| compound | space group | case | method | remark | result |
|---|---|---|---|---|---|
| Ni3In4(110) slab | C2/m, #12 | film thickness 3.9 Å | GGA-PBEsol | doubtful | density of states N(E) averaged over approximately EF ± 0.2 eV 0.714 states/eV per atom |
| Cd2Hg2STe3(010) slab | Cm, #8 | film thickness 6.7 Å | HISS | - | ionization energy 5.94 eV |
| ordered GaAs0.75Sb0.25 | Pmm2, #25 | neutral arsenic vacancy defect (site 2 of 2), 32-atom supercell, referenced to the pure elements | HSE | doubtful: it includes the strain energy of another functional's geometry | formation energy E_f 3.61 eV |
| Ta2WMo5N8 | P3m1, #156 | bismuth incorporated on the molybdenum sublattice (site 2 of 5), 5% Bi doping | r²SCAN | - | density of states N(E) averaged over approximately EF ± 0.4 eV 0.374 states/eV per atom |
| NbV3Rh4In2 | Amm2 | - | HSE | - | calculated VBM–CBM gap 0.00 eV |
| Na3Sr3Sb2Bi | P-62m | (10-10) surface, 7.1 Å film | r2SCAN+D4 | - | ionization energy 3.06 eV |
| SrCaYAgSe4 | P2/m, #10 | - | MS-PBEl | - | directionally averaged hole effective mass (harmonic mean) 0.602 m₀ |
| YSi2 | P6/mmm | Sn substituting for Y, 1 in 8 | HSE | - | density of states N(E) averaged over approximately EF ± 0.4 eV 0.436 states/eV per atom |